## AlGaGd [Imm2]
DFT (r2SCAN) results
cell volume per atom: 20.9 A^3/atom

## NbSbSc [I4/mmm]
DFT (r2SCAN) results
incompressibility: 111 GPa

## Te2S7 [C2]
r2SCAN+rVV10 results
cell volume per atom: 26.6 A^3/atom

## breithauptite (NiSb) [P63/mmc]
DFT (PBE) results
magnetic moment per atom: 0.00 μB per atom

## B3Br15Nb2 [P3]
r2SCAN+D4 results
remark: the magnetic order is undecided
magnetic moment per atom: 0.10 μB per atom

## Ca2MnCuSi2 [P-4m2]
DFT (r2SCAN) results
highest magnetic moment on any atom: 3.66 μ_B
saturation magnetization: 0.39 T
abs(P(EF)): 99 %
ferromagnetic stabilization energy relative to the lowest competing magnetic order: 6 meV per magnetic atom

## alpha-BrHfN
HSEsol results
calculated band gap: 3.16 eV

## Hg3I2S2 [I213]
HSE06+D3 results
calculated band gap: 2.57 eV
experiment: Hg3I2S2 (phase not stated): band gap = 2.25 eV

## H3Mn3NSe3 [P21/m]
r2SCAN+rVV10 results
highest magnetic moment on any atom: 4.08 μ_B
saturation magnetization: 0.00 T
ferromagnetic stabilization energy relative to the lowest competing magnetic order: -314 meV per magnetic atom

## CuK5O2Te [P4/mmm]
r2SCAN+rVV10 results
cell volume per atom: 28.1 A^3/atom

## DyRh4Pb [F-43m]
DFT (r2SCAN) results
E_f: -0.43 eV atom⁻¹

## LiLuO2 [Pnma]
DFT (r2SCAN) results
mass density: 7.62 g cm⁻³
E_coh: 6.08 eV atom⁻¹

## AuNiY2 [Amm2], non-spin-polarized
DFT (r2SCAN) results
cell volume per atom: 22.1 A^3/atom

## ClHg3I [I4mm]
rev-vdW-DF2 results
magnetic moment per atom: 0.00 μB per atom

## Al2Gd6MgZn [Cmm2]
DFT (PBE) results
cell volume per atom: 27.3 A^3/atom

## BiRhSSe2 [Pnma]
hybrid DFT (HSE06) results
calculated band gap: 1.03 eV

## Be2C2Ti [P-3m1]
r2SCAN+rVV10 results
modulus of rigidity (G): 233.6 GPa
E-modulus: 526 GPa

## C2CoCuN2 [Cc]
DFT (r2SCAN) results
highest magnetic moment on any atom: 1.75 μ_B
saturation magnetization: 0.00 T
ferromagnetic stabilization energy relative to the lowest competing magnetic order: -10.1 meV per magnetic atom

## KO8P2Ru [C2/m]
DFT (r2SCAN) results
highest magnetic moment on any atom: 1.46 μ_B
saturation magnetization: 0.00 T
ferromagnetic stabilization energy relative to the lowest competing magnetic order: -64 meV per magnetic atom

## Co9H3Ni4 [R-3m]
DFT (r2SCAN) results
remark: the magnetic order is undecided
highest magnetic moment on any atom: 1.97 μ_B
saturation magnetization: 1.40 T
abs(P(EF)): 59 %
ferromagnetic stabilization energy relative to the lowest competing magnetic order: 1 meV per magnetic atom

## K5Ni2O6 [C2/m]
DFT (r2SCAN) results
E_f: -1.20 eV atom⁻¹

## BeN2V [P63mc]
DFT (r2SCAN) results
remark: the magnetic order is undecided
highest magnetic moment on any atom: 0.64 μ_B
saturation magnetization: 0.33 T
abs(P(EF)): 71 %
ferromagnetic stabilization energy relative to the lowest competing magnetic order: 1 meV per magnetic atom

## AlCdCl4 [P-1]
r2SCAN+rVV10 results
E_f: -1.58 eV atom⁻¹

## RbRuSe2 [C2/c]
DFT (r2SCAN) results
highest magnetic moment on any atom: 1.11 μ_B
saturation magnetization: 0.00 T
ferromagnetic stabilization energy relative to the lowest competing magnetic order: -46 meV per magnetic atom

## CaCoN [P21/c]
DFT (r2SCAN) results
cell volume per atom: 13.6 A^3/atom

## FeHO2 [P213]
r2SCAN+U results
incompressibility: 180 GPa
experiment: FeHO2 (goethite, Pnma): bulk modulus = 140.3 GPa (298 K, fitted with K' = 4.6, diamond anvil cell XRD)

## LaRhTe [Pnma]
DFT (r2SCAN) results
E_f: -1.29 eV atom⁻¹

## Cr2O7P2 [C2/m]
r2SCAN+U results
mass density: 3.57 g cm⁻³
energy relative to the most stable decomposition products: 45 meV atom⁻¹

## HfLi2S3 [C2/m]
hybrid DFT (HSE06) results
calculated band gap: 2.54 eV

## Be2F7Sb [C2/m]
DFT (r2SCAN) results
cell volume per atom: 14.8 A^3/atom

## TiBe2Si2 [P4/mmm]
DFT (r2SCAN) results
incompressibility: 123 GPa

## Rb2FeCl4 [I4/mmm], double counting: following, kelvin: 600
PBEsol+DMFT at 600 K results
magnetic-ion contribution to the states at the poorer edge of that gap: 91 %